| Formula | Space group | System | Theory | Remark | Surface energy [J/m2] |
|---|---|---|---|---|---|
| titanium tin oxide Ti2SnO6 | P-31m | (10-12) surface plane | r²SCAN+rVV10 | - | 1.3 |
| sodalite-type Al6Ca4O13 (1 1 1) | - | - | r²SCAN+U | may be polar | 1.6 |
| Cu6Sn5 intermetallic | C2/c | (1 3 2) surface plane | r²SCAN | - | 0.8 |
| Hf2ZrC2 | C2/m | (10-1) surface | r²SCAN | - | 2.0 |
| C14 Zn2Ti (10-13) | - | - | r²SCAN | - | 1.8 |
| SrPd6Sn4 intermetallic | P-6m2 | (10-10) surface plane | r²SCAN+rVV10 | perhaps lowered by a distortion | 1.2 |
| Ni3RhGa4 | P4/mmm | (111) surface, no spin | r²SCAN | - | 1.3 |
| scheelite-type VGdO4 (1 1 4) | - | - | r²SCAN | - | 1.0 |